| Formula | Symmetry | System | Theory | Remark | γ_surf [J/m2] |
|---|---|---|---|---|---|
| (010)-oriented Zn₂Y₃Si₄ surface | C2/m, #12 | film thickness 8.1 Å | PBEsol | - | 1.42 |
| (110)-oriented Rh₄Mo surface | I4/m, #87 | film thickness 4.3 Å | optB86b-vdW | doubtful: it includes the strain energy of another functional's geometry | 3.07 |
| (101̄0)-oriented Al₃Cu₃Ni₂ surface | P6̄2m, #189 | film thickness 16.8 Å | MACE-MPA-0 (machine-learned potential) | - | 1.77 |
| (001)-oriented AuZr surface | P4/nmm, #129 | film thickness 12.6 Å | SevenNet-0 (machine-learned potential) | - | 1.82 |
| (112̄0)-oriented Nb₃TiC₃ surface | R3m, #160 | film thickness 6.2 Å | PBEsol | - | 3.43 |
| (100)-oriented RbCs₂I₃ surface | Immm, #71 | film thickness 10.6 Å | SevenNet-0 (machine-learned potential) | - | 0.11 |
| (010)-oriented Zr₄BTe₄ surface | C2/m, #12 | film thickness 7.5 Å | N12 | doubtful: it includes the strain energy of another functional's geometry | 1.18 |
| Co2Ag2Cu | C2/m | (001) surface, 11.0 Å film | r2SCAN | - | 1.34 |
| (112̄0)-oriented Cd₃Mg₂S₄Se surface | R3m, #160 | film thickness 8.2 Å | HSE06 | - | 0.43 |
| yttrium hypocarbide (Y₂C) | Fd3̄m, #227 | (001)-oriented surface, film thickness 10.2 Å | LDA | doubtful: it includes the strain energy of another functional's geometry | 1.15 |
| (100)-oriented AlCoNb surface | Pnma, #62 | film thickness 12.1 Å | PET-OMat-S (machine-learned potential) | doubtful: the cell's symmetry or starting geometry may have kept it from a lower structure | 2.15 |
| (110)-oriented PdRuLa₂ surface | Fm3̄m, #225 | film thickness 7.5 Å | r2SCAN+SOC | doubtful: it includes the strain energy of another functional's geometry | 0.99 |